First-principles data

Be4ZnSe5 (I-4m2, #119)
functional: mBEEF
hole mass (harmonic mean over directions): 0.441 m_e

Ca2SnO4 (I4/mmm, #139), at 16 gigapascals
functional: r2SCAN meta-GGA
remark: doubtful: two programs disagree under PBEsol
elastic constant C11: 388.1 GPa
Poisson's ratio (Hill average): 0.306
longitudinal speed of sound in a polycrystal: 8.095 km/s

Ba2ZrTiN4 (P4mm, #99)
functional: r2SCAN meta-GGA
hole mass (harmonic mean over directions): 0.565 m_e

BaCaCu4O6 (P2_1/m, #11)
functional: r²SCAN+rVV10
formation energy: -1.51 eV/atom

TaBAsO (P4/nmm, #129)
functional: DFT (PBEsol)
volume: 12.6 Å³/atom

Ta3Cr5 (Cmmm, #65), +3% [010] uniaxial strain
functional: HSE06 hybrid DFT
density of states within about 0.2 eV of the Fermi level: 0.450 states/eV per atom

CuBeSe2 (I-42d)
functional: DFT (PBEsol)
calculated band gap: 0.00 eV

Ru5Pt2Ni (R-3m, #166)
functional: SCAN+rVV10
density of states within about 0.2 eV of the Fermi level: 1.097 states/eV per atom
spin polarisation near the Fermi level: -12.59 %
largest spin moment on one atom: 1.126 μB

C25H23NSe (C2, #5)
functional: HSE06+D3(BJ)
calculated smallest direct gap: 2.651 eV

K2Hf2O5 (C2/m)
functional: DFT (PBEsol)
volume: 18.0 Å³/atom

Mg2ZnAs2 (Ibam, #72), +1.5% [001] uniaxial strain
functional: r2SCAN meta-GGA
energy relative to the unstrained cell: 0.560 meV/atom
uniaxial stress, positive in tension: 0.603 GPa

CaBeAsH (P3m1)
functional: HSE06 hybrid DFT
density: 3.568 g/cm³
mean distance to the nearest neighbour: 1.875 Å
lattice constant a: 3.868 Å
lattice constant c: 4.491 Å
mean distance from the As site to its 3 nearest neighbours: 2.290 Å

PtPd2Al (P4/mmm, #123)
functional: RPA@r²SCAN
formation energy: -0.68 eV/atom

Ba2Pd3P3 (Immm, #71)
functional: DFT (PBEsol)
formation energy: -0.91 eV/atom

Ti3Co3RuAl (C222_1, #20), +6.75% shear deformation between [100] and [010]
functional: r2SCAN meta-GGA
remark: doubtful
energy relative to the unstrained cell: 20.17 meV/atom
shear stress: 7.237 GPa

Ag2PbSSe2 (Cmc21), on the lattice of Ag2SnSSe2
functional: r2SCAN meta-GGA
density of states within about 0.4 eV of the Fermi level: 0.285 states/eV per atom